DFT results

formula & case & theory & remark & harmonic wavenumber of the band's lowest mode [cm-1] & harmonic wavenumber of the band's highest mode [cm-1] \\
\hline
Si(100)-(2×1)-H phase with all dimers doubly occupied as H–Si–Si–H & band of the symmetric C-H stretch of CH3 bonded to C (3 modes per cell) at the reacting site after the step Si-H* + Hf(NEtMe)4 → Si-Hf(NEtMe)3* + HNEtMe, computational cell 1.2 nm² in area & r2SCAN+rVV10 & the product may have lower forms & 3005 & 3014 \\
α-cristobalite SiO2(101) with 4.9 single silanols per nm² & band of the rock of CH3 bonded to N (the 3rd highest in wavenumber of 3 such; 2 modes per cell) at the reacting site after the step O-Hf(C5H5)(NMe2)2* → O-HfH(C5H5)(NMe2)* + MeN=CH2 (earlier: HfCp(NMe2)3 binds at O-H and loses NMe2 as HNMe2), 1.6 nm² cell & r2SCAN+rVV10 & such values missed their lab check in r2SCAN+rVV10; the product may have lower forms & 1079 & 1093 \\
Ge(100)-(2×1), with one OH and one H on each dimer, and every OH on the same side of the row & band of the symmetric C-H stretch of CH3 bonded to Si (3 modes per cell) at the reacting site after the step O-H* + SiMe3(NMe2) → O-SiMe3* + HNMe2, 1.3 nm² cell & r2SCAN+rVV10 & the product may have lower forms & 3007 & 3013 \\